First-principles data

According to rev-vdW-DF2, an ordered monolayer of the phosphonic acid C4H11O3P (R-PO(OH)2 → RPO3* + H2, R = butyl) on bare Rh(111) (4.6 molecules per nm², 2 per cell) (remark: this kind of calculation missed its lab check; such changes were mostly too negative) has a work-function modification Δϕ due to the coating of -1.18 eV. At the r2SCAN+rVV10 on rev-vdW-DF2 geometries level, an ordered monolayer of the phosphonic acid C11H23O3P (R-PO(OH)2 → RPO3H* + H*, R = undec-10-enyl, H* on a surface anion) on pristine anatase TiO2(101) (3.45 molecules per nm², 2 per cell) (remark: this kind of calculation missed its lab check; such changes were mostly too negative) shows a work function shift relative to the uncoated surface, from the vacuum potential step in the absence of band bending of -0.87 eV. According to rev-vdW-DF2, an ordered monolayer of the silanetriol C6H3F5O3Si (O-H* + R-Si(OH)3 → O-Si(OH)2R* + H2O, R = pentafluorophenyl) on 4H-SiC(0001), with one OH on each top Si atom (3.49 molecules per nm², 2 per cell) (remark: this kind of calculation missed its lab check; on the hexagonally stacked one of this polytype's two terraces; such changes were mostly too negative; the silanes aren't cross-linked; the uncoated slab has two close forms, which differ in work function) has a work function shift relative to the uncoated surface, from the vacuum potential step in the absence of band bending of 1.27 eV.